Calculated properties

DFT (r2SCAN) run on Cr7Se8 (C2/m, monoclinic) finished: ⟨V_Bader⟩(Cr) = 11.7 Å3, ⟨V_Bader⟩(Se) = 26.6 Å3
DFT (r2SCAN) run on Zr2CN (P4/mmm) finished: L* value = 57, colour parameter a* = 17, CIELAB b* = 0.00, metric chroma C*ab = 17
DFT (r2SCAN) run on Zr2Ti3Al (P-62c, hexagonal) finished: reflectance at 450 nm = 56 %, reflectance at 550 nm = 57 %, reflectance at 633 nm = 57 %, reflectance at 650 nm = 57 %
DFT (r2SCAN) run on Ti2Cr3Fe (R-3m, rhombohedral) finished: ρλ product along the least favorable axis = 16.0 ×10⁻¹⁶ Ω m², current spin polarization = 11 %